DFT results

Within PBEsol, Li3Ge [Fm-3m] is found to have a ΔE_f of -0.3 eV per atom.